Computed values

* C3S8 in P-1, no. 2: PET-OMat-S+D3(BJ) (machine-learned potential) (remark: without LO-TO splitting) top zone-centre optical mode 1386 cm-1
* TiPt2Al in P4/mmm, no. 123: PET-MAD-S 1.6 (machine-learned potential) (remark: without LO-TO splitting) top zone-centre optical mode 332 cm-1
* Ba2InSbO6 in P4/mmm, no. 123: MACE-MPA-0 (machine-learned potential) (remark: without LO-TO splitting) top zone-centre optical mode 656 cm-1
* C16H15 in P-1, no. 2: rVV10 (remark: without LO-TO splitting) top zone-centre optical mode 3091 cm-1
* PdIrSi2 in P4mm: PBEsol (remark: without LO-TO splitting) top zone-centre optical mode 378 cm-1
* MgAg2TiSe4 in I-4, no. 82: HSE12s (remark: without LO-TO splitting) top zone-centre optical mode 330 cm-1
* Ag2B in P63/mmc: PBEsol (remark: without LO-TO splitting) top zone-centre optical mode 458 cm-1
* NbV4Ir in F-43m, no. 216: PET-OMat-S (machine-learned potential) (remark: without LO-TO splitting) top zone-centre optical mode 413 cm-1
* BeAg2GeS4 in I-4: PET-OMat-S (machine-learned potential) (remark: without LO-TO splitting) top zone-centre optical mode 497 cm-1
* W3Ru2Ni in P4/mmm, no. 123: HSE06 (remark: without LO-TO splitting) top zone-centre optical mode 219 cm-1
* K2NaZnF6 in I4/m, no. 87: HSE06 (remark: without LO-TO splitting) top zone-centre optical mode 487 cm-1
* Cd3Dy in Fm-3m, no. 225: MACE-MPA-0 (machine-learned potential) (remark: not the ground state; without LO-TO splitting) top zone-centre optical mode 127 cm-1
* NiCo4Ga3 in P4/mmm, no. 123: PET-OMat-S (machine-learned potential) (remark: without LO-TO splitting) top zone-centre optical mode 246 cm-1
* MgCd3Zr4Bi4 in Amm2, no. 38: PET-OMat-S (machine-learned potential) (remark: without LO-TO splitting) top zone-centre optical mode 216 cm-1
* MgZn4S4Se in Imm2, no. 44: PET-MAD-S 1.6 (machine-learned potential) (remark: without LO-TO splitting) top zone-centre optical mode 396 cm-1
* MoPt5Cu4 in P4/mmm, no. 123: SevenNet-0 (machine-learned potential) (remark: without LO-TO splitting) top zone-centre optical mode 195 cm-1
* NiAg in Pmma: MACE-MPA-0 (machine-learned potential) (remark: without LO-TO splitting) top zone-centre optical mode 202 cm-1
* In3Ga4Sb3As4 in R3m, no. 160: PET-OMat-S (machine-learned potential) (remark: without LO-TO splitting) top zone-centre optical mode 243 cm-1
* Hf4ZrRh in P4/mmm, no. 123: PBEsol (remark: without LO-TO splitting) top zone-centre optical mode 162 cm-1
* CS14 in R-3m, no. 166, external pressure of 1.5 GPa: r²SCAN+D3(BJ) (remark: without LO-TO splitting) top zone-centre optical mode 1551 cm-1
* ZrNi2Cu3 in P6/mmm: PET-OMat-S (machine-learned potential) (remark: without LO-TO splitting) top zone-centre optical mode 354 cm-1
* Au6In in R-3, no. 148: PET-OMat-S (machine-learned potential) (remark: without LO-TO splitting) top zone-centre optical mode 127 cm-1
* Ta2VPd9 in P4/mmm, no. 123: SevenNet-l3i5 (machine-learned potential) (remark: without LO-TO splitting) top zone-centre optical mode 203 cm-1
* HfSnPtSe6 in R3: PET-OMat-S+D3(BJ) (machine-learned potential) (remark: doubtful: it relaxed to a cell whose proportions differ from the given one's by over 8%; without LO-TO splitting) top zone-centre optical mode 224 cm-1